{"formula": "Ti10Sn2C9", "sg": "P-3m1", "xc": "DFT-r2SCAN", "density [g/cm3]": 5.54, "decomposition energy (negative if stable) [meV/atom]": 46, "energy of cohesion [eV per atom]": 6.67, "density of states at the Fermi level [per eV per atom]": 0.30}
{"formula": "calciolangbeinite (K2Ca2(SO4)3)", "sg": "P2_12_12_1, No. 19", "xc": "DFT-r2SCAN", "shear modulus μ [GPa]": 20, "elastic modulus (E) [GPa]": 49}
{"formula": "Zr3Nb2Ga3C(0001) surface", "sg": "P6_3/mcm, No. 193", "xc": "DFT-r2SCAN", "E_surf [J/m²]": 2.19}
{"formula": "Cs4BeGa3Ti3O12(AsO4)", "sg": "P2_1, No. 4", "xc": "DFT-HSE06", "formation energy per atom [eV per atom]": -2.37}
{"formula": "Mg4CrO4N", "sg": "I4/mmm", "xc": "r2SCAN+rVV10", "mean atomic volume [Å³/atom]": 9.1}
{"formula": "Cs16Li16Co7BO32", "sg": "P1", "xc": "r2SCAN+U", "B_0 [GPa]": 42}
{"formula": "Lu15AgBi16O48", "sg": "P1, No. 1", "xc": "r2SCANh", "formation energy per atom [eV per atom]": -2.40}
{"formula": "Cr2VO5(110) surface", "sg": "Cmcm, No. 63", "xc": "DFT-r2SCAN", "E_surf [J/m²]": 1.04}
{"formula": "CdMn3Si2O8", "sg": "Pmn2_1, No. 31", "xc": "r2SCAN+U", "largest site-resolved magnetic moment [μB]": 4.25, "magnetization [T]": 0.00, "energy of the lowest non-ferromagnetic order relative to the ferromagnetic state [meV per magnetic atom]": -15}
{"formula": "Ba2PdH4", "sg": "Pnma, No. 62", "xc": "r2SCAN+rVV10", "formation energy per atom [eV per atom]": -0.60}
{"formula": "Th3As3Te", "sg": "R3c, No. 161", "xc": "DFT-r2SCAN", "formation energy per atom [eV per atom]": -1.48}
{"formula": "Sr5Ta4O15", "sg": "P-3m1", "xc": "r2SCAN+rVV10", "mean atomic volume [Å³/atom]": 13.2}
{"formula": "CdF2·2H2O", "sg": "C222_1, No. 20", "xc": "r2SCAN+D4", "magnetization M [μB/atom]": 0.00}
{"formula": "ordered Mg0.25Zn0.75Se", "sg": "P-43m, No. 215", "xc": "r2SCANh", "calculated band gap [eV]": 2.72}
{"formula": "Sr2Pt8As", "sg": "Amm2", "case": "(160) surface", "xc": "DFT-r2SCAN", "E_surf [J/m²]": 1.36}
{"formula": "La3YSi4O14", "sg": "P1, No. 1", "xc": "DFT-r2SCAN", "B_0 [GPa]": 104}
{"formula": "silicon diselenide (SiSe2)", "sg": "I-42d, No. 122", "case": "(112) slab", "xc": "r2SCAN+rVV10", "E_surf [J/m²]": 0.72}
{"formula": "Ta9N4", "sg": "R-3m", "case": "(0001) surface", "xc": "DFT-r2SCAN", "E_vac − E_F [eV]": 4.77}
{"formula": "K4CuAgBi2", "sg": "C2/m, No. 12", "xc": "r2SCAN+rVV10", "formation energy per atom [eV per atom]": -0.34}
{"formula": "NbMoAs2S4", "sg": "P21/m", "case": "(001) surface", "xc": "DFT-r2SCAN", "E_surf [J/m²]": 0.05}
{"formula": "Sn2SeS", "sg": "Pmc21", "xc": "r2SCAN+rVV10", "E_b (hydrogenic acceptor) [meV]": 9.1, "effective Bohr radius of a hydrogenic acceptor [Å]": 26.3, "hydrogenic donor ionization energy E_D [meV]": 4.5, "a_B* of a hydrogen-like donor [Å]": 52.2, "static permittivity ε_s in the screened Coulomb potential of a point charge": 29.8}
{"formula": "Ca17HgSb6(BO3)6", "sg": "P31m, No. 157", "xc": "r2SCANh", "calculated E_g (with SOC) [eV]": 1.63, "density [g/cm3]": 3.70, "decomposition energy (negative if stable) [meV/atom]": 19}
{"formula": "Ba2ScCl7", "sg": "P42/m", "xc": "DFT-HSE06", "calculated minimum direct band gap [eV]": 5.47}
{"formula": "Na3Pt4Ga7", "sg": "Immm", "xc": "DFT-r2SCAN", "mean atomic volume [Å³/atom]": 18.1}
{"formula": "CsSc6Ir6Al2Te2", "sg": "P-4m2, No. 115", "xc": "DFT-r2SCAN", "remark": "the magnetic order is undecided", "magnetization M [μB/atom]": 0.03}
{"formula": "KHf2N3", "sg": "P-3m1, No. 164", "xc": "DFT-HSE06", "calculated minimum direct band gap [eV]": 3.56}
{"formula": "bismuth niobate (BiNbO4)", "sg": "P2/c, No. 13", "xc": "DFT-r2SCAN", "formation energy per atom [eV per atom]": -2.29}
{"formula": "WTeF4", "sg": "I4mm, No. 107", "xc": "DFT-r2SCAN", "ion-clamped dielectric constant (r²SCAN)": 3.16}
{"formula": "Rb2AgSbO4", "sg": "P4/mmm, No. 123", "xc": "DFT-r2SCAN", "magnetization M [μB/atom]": 0.00}
{"formula": "TaPtAl", "sg": "Imma, No. 74", "xc": "DFT-r2SCAN", "B_0 [GPa]": 229}
{"formula": "Co3NiPt5", "sg": "I4mm, No. 107", "xc": "DFT-r2SCAN", "largest site-resolved magnetic moment [μB]": 2.23, "magnetization [T]": 0.86, "magnitude of the spin polarisation of the Fermi-level density of states [%]": 63, "energy of the lowest non-ferromagnetic order relative to the ferromagnetic state [meV per magnetic atom]": 8}
{"formula": "Sr8SiTe5Br2", "sg": "I4/mmm", "xc": "DFT-HSE06", "calculated band gap [eV]": 0.51}